Calculated properties

crystal	space group	method	result
TiTa5	P21/m, no. 11	r²SCAN	occupation n_3d per Ti atom 2.8; centroid of the occupied Ti 3d PDOS (E_F = 0) -1.28 eV; occupation n_5d per Ta atom 4.1; centroid of the occupied Ta 5d PDOS (E_F = 0) -1.67 eV
Zr6MnIn2	P-62m, no. 189	r²SCAN	cell volume per atom 22 Å³ per atom
Ta2Co2AlSb	I-42d, no. 122	r2SCAN shifted to the HSE06 gap	ordinary-ray index of refraction at a wavelength of 589 nm 5.76; refractive index for 589 nm light polarised parallel to the c-axis 5.94
Am2Ta2O7	Fd-3m, no. 227	r²SCAN	N(E_F) with SOC 0.61 per eV per atom